HSE06 predicts that B on Al's site next to a vacancy of Al in wurtzite AlN (space group P63mc) (charge -2, spin 1/2, about C1 symmetry, nucleus: Al with 4 N at 1.88 to 1.90 Å, 4.65 Å from the atom with the most spin) has a quadrupole coupling constant CQ(²⁷Al) of 2.15 MHz, a η of 0.03, a spin density integrated over the atom's Voronoi cell of 0.003 electrons and a l = 1 component of the spin population in the atom's PAW sphere of 0.001 electrons.
r2SCAN on HSE06 geometries gives interstitial W in α-Al2O3 (space group R-3c) (charge +1, spin 1/2, about Ci symmetry, nucleus: Al with 6 O at 1.79 to 2.22 Å and 1 W at 2.28 Å, 2.28 Å from the atom with the most spin, mean of 2 alike) a quadrupole coupling constant CQ(²⁷Al) of -12.4 MHz and a spin density integrated over the atom's Voronoi cell of 0.006 electrons.
PBEsol on HSE06 geometries gives Al on Si's site next to Al on Si's site in diamond cubic Si (space group Fd-3m) (charge -1, spin 1/2, about D3d symmetry, nucleus: Al with 3 Si at 2.40 to 2.41 Å and 1 Al at 2.64 Å, part of the defect and with the most spin, mean of 2 alike) a quadrupole coupling constant CQ(²⁷Al) of 9.55 MHz and a spin density integrated over the atom's Voronoi cell of 0.229 electrons.